Simulation summary

reaction Ir(C2H4)2(acac)* → Ir(C2H4)2* + acac* on Ir(111) precovered with 2.5 acac per nm², 1.61 nm² cell, acac: acetylacetonate by RPBE//rev-vdW-DF2 (remark: the barrier may be far too high, as the path may not begin at the reactant's lowest pose; the reactant is unbound in this method, so this means little) → barrier height from the adsorbed reactant to the transition state 4.17 eV
the reaction HCOOH* → HCOO* + H* on Ru(0001) precovered with 1.3 (Cp) per nm², 1.59 nm² cell by RPBE//rev-vdW-DF2 → barrier height from the adsorbed reactant to the transition state 0.24 eV, reverse activation energy relative to the separately adsorbed products 1.25 eV
SiHF3* dissociation to SiHF2* + F* at the (100) surface of rhodium by RPBE//rev-vdW-DF2 (remark: it probably has a faster way to split; DFT didn't follow the whole path; the reactant is unbound in this method, so this means little) → barrier height from the adsorbed reactant to the transition state 1.08 eV